DFT results

OH-terminated a-WO3 (4.1 OH/nm²) as a model for tungsten native oxide, reaction Ru(dmpd)2 → C14H21Ru* + H* (by C-H scission; Ru(dmpd)2 = bis(2,4-dimethylpentadienyl)ruthenium), 1.46 nm² supercell
functional: r2SCAN+rVV10
remark: an unconfirmed saddle; one patch of a glass that a learned potential made
qB(reacting W, TS) from Bader charge analysis: 2.87 e
qB(reacting O, TS) from Bader charge analysis: -1.00 e
qB(reacting C, TS) from Bader charge analysis: -0.50 e
qB(reacting H, TS) from Bader charge analysis: 0.41 e

SiCl2CH3* fragmentation step giving CH3* + SiCl2* on an Ni(111) slab
functional: optB88-vdW//rev-vdW-DF2
remark: not checked against measurements
reaction energy at infinite separation of the adsorbed species: 0.21 eV

a-In–Ga–Zn–O with cation ratio In:Ga:Zn = 1:1:2, O atom (bonded to 1 In, 1 Ga and 2 Zn; 3.80 Å from the defect) at an O vacancy holding one H (charge -1; as H on metal; the missing O was bonded to 1 Ga and 2 Zn; nearest metals Zn at 1.6 Å, Zn at 1.9 Å, Ga at 2.0 Å, Zn at 2.9 Å and Ga at 3.3 Å)
functional: LAK on r2SCAN geometries
remark: such values missed their lab check; a learned potential made the glass; it may ionize in a larger cell; metals trap two of the electrons, and in HSE06 such forms are almost never as stable as charge +1
¹⁷O quadrupolar coupling constant C_Q: 3.56 MHz

polar orthorhombic (Pca21) Hf0.5Zr0.5O2 with Sn on 6.25% of the cation sites, (001) thin film under -2% biaxial strain, one quasirandom Hf15Zr15Sn2O64 supercell
functional: DFT (LDA)
remark: not checked against measurements
calculated band gap Eg (counting any defect levels): 3.80 eV

surface step HCOOH* + Cl* → HCOO* + HCl* on the (321) face of molybdenum
functional: RPBE//rev-vdW-DF2
activation barrier with respect to the separately adsorbed reactants: 1.64 eV

(2×1)-reconstructed Si(100) surface with one Si–OH and one Si–H per dimer, all Si–OH on the same side of the row, O atom (in CO; bonded to C) of reacted CO (inserted into a surface Si-Si bond), coverage = 0.85/nm2
functional: r2SCAN ΔSCF on r2SCAN+rVV10 geometries
remark: not checked against measurements; other products may be lower
O 1s CLS in the initial-state approximation, relative to O bonded to C in isolated CO molecules: -2.46 eV

near-interface Ge dangling bond with three Ge–Si back bonds in the SiO2/unstrained Si0.75Ge0.25(001) system, 0.5 Å into the Si0.75Ge0.25 from interface 2, total charge 0, reaction: Ge• + H2 → Ge-H + H
functional: DFT-HSE06
remark: one path at one site in one model; the released atom ends up bonded, not free; the reactants have a lower arrangement; this method missed its lab check
forward activation energy: 0.28 eV
ΔE = E_final − E_initial: -0.66 eV

OH-terminated amorphous SiO2 (4.1 OH nm⁻²), reaction O-H* + Mo(C6H6)2 → O-Mo(C6H6)(C6H6·H)* at a full inhibitor layer of bis(dimethylamino)dimethylsilane (bound by SiMe2(NMe2)2 + H* → SiC4H12N* + C2H7N; 2.1 per nm²), less one molecule per cell,, 10 Pa gas pressure, 1.45 nm² cell
functional: transition-state theory on r2SCAN+rVV10
remark: not checked against measurements; a spectator ligand has slipped on or left its metal; a structure isn't fully relaxed; one patch of a glass that a learned potential made; the reference layer relaxed to a lower form; the slab has a lower form; with estimated vibrations
base-10 logarithm of the per-site forward rate in s⁻¹ at 250 °C, assuming no reverse reaction: -12.6

MoO2Cl2 on hydroxylated wurtzite-phase ZnO(0001) carrying 5.6 μ-OH groups per nm², molecular adsorption, coverage 0.92 nm⁻²
functional: r2SCAN+rVV10
remark: partly dissociated, with a bond stretched by over 18%; the slab has an unscreened polarization field; a bond of the surface opens
energy cost of deforming the surface to its adsorbed geometry: 3.78 eV
ΔE_def of the adsorbate: 3.14 eV
adsorbate-slab interaction energy, excluding deformation energies: -10.61 eV
nonlocal correlation contribution to the adsorption energy (dispersion): -0.48 eV
ΔZPE_ads: 0.03 eV
highest harmonic wavenumber of the adsorbate: 1017 cm^-1

OH-terminated amorphous Ta2O5 (4.7 OH nm⁻²), reaction C4H10O3P* + H2O → BuPO3H2 + OH* at a full inhibitor layer of butylphosphonic acid (bound by BuPO3H2 + OH* → PC4H10O3* + H2O; 4.7 per nm²), 1.27 nm² supercell
functional: ωB97M-V//r2SCAN+rVV10
remark: r2SCAN+rVV10 missed its lab check on layers' densities and losses; one patch of a glass that a learned potential made; the reference surface relaxed to a lower form; the slab has a lower form
reaction energy from the separated reactants to the adsorbed products: -0.39 eV
overall reaction energy, separated reactants to separated products: 1.64 eV
E_des of the gaseous product: 2.03 eV

fluorite calcium fluoride, Ge_{Ca}
functional: DFT-r2SCAN
unpaired electron number in the q = +2 state: 0.0
unpaired electron number in the q = 0 state: 0.0
unpaired electron number in the q = -1 state: 1
unpaired electron number in the q = -2 state: 0.0
unpaired electron number in the q = -3 state: 1
unpaired electron number in the q = -4 state: 0.0

OH-terminated amorphous HfO2 (6.7 OH nm⁻²), reaction O-H* + TiCl4 → O-TiCl3* + HCl, 1.19 nm² supercell
functional: optB88-vdW//r2SCAN+rVV10
remark: r2SCAN+rVV10 missed its lab check on barriers; one patch of a glass that a learned potential made
saddle-point energy relative to the isolated reactants: -1.16 eV

aqueous cleavage of the Si-Si bond of Si(OH)-Si across the dimer of a nine-atom cage cut from Si(100) and capped with H (a cluster model of silicon) by F⁻, extra explicit waters: 3, etchant: 1 M, mechanism: associative
functional: PBE0-D3(BJ)/SMD//B3LYP-D4
remark: this method missed its lab check
G_rel of the reactant complex (RC) at 25 °C, with the infinitely separated reactants set to zero: 17.1 kJ mol⁻¹
Gibbs free energy of the first transition state (Si-F bond formation) relative to the separated reactants at 25 °C: 76.8 kJ mol⁻¹
Gibbs free energy of the first intermediate (adduct) relative to the separated reactants at 25 °C: 32.8 kJ mol⁻¹
free energy of the Si–Si cleavage transition state TS2 at 25 °C relative to the reactants at infinite separation: 42.4 kJ mol⁻¹
free energy of intermediate 2, with the bond cleaved and a new group on the centre, relative to the isolated reactants at 25 °C: 31.1 kJ mol⁻¹
relative Gibbs energy of the third transition state (hydrogen transfer, 25 °C, separated reactants = 0): 38.3 kJ mol⁻¹

gaseous TiMeF2, name: difluoro(methyl)titanium
functional: binary-encounter-Bethe (BEB) theory on Hartree-Fock orbitals with an ωB97M-V threshold
remark: not checked against measurements; Hartree-Fock's electronic state may differ from DFT's
total electron-impact ionization cross section at 70 eV: 7.67 Å²
total electron-impact ionization cross section at 100 eV: 7.88 Å²
total electron-impact ionization cross section at 200 eV: 6.83 Å²
total electron-impact ionization cross section at 500 eV: 4.33 Å²
total electron-impact ionization cross section at 1000 eV: 2.72 Å²

amorphous HfO2 between TiN(001) electrodes with 5.2 more O per nm², added F atom (bonded to 5 Ti at 2.17 to 2.38 Å; 2.3 Å into the electrode from the electrode's outer plane) at interstitial F (2.3 Å into the electrode from the electrode's outer plane) in a stack
functional: LAK ΔSCF on r2SCAN geometries
remark: atoms' shifts narrowly missed their lab check; one small model of the interface; the stack has a lower, rebuilt form; includes a wider rearrangement of the stack; atoms move off their sites; a lower structure may be missing
F 1s core-electron binding energy (CEBE) from the Fermi level, with one-line calibration to experiment: 686.62 eV

4H-silicon carbide, C_{Si}, 4H, q = 0, point group C3v
functional: PBEsol at r2SCAN's lattice
⟨d(C–C)⟩ over 4 C neighbors of the defect C: 1.660 angstrom